Computed values

Ba on Si's site in β-Si3N4 (P63/m) was studied in DFT-r2SCAN, where its barium Bader net charge at a total defect charge of -2 equals 1.39 e.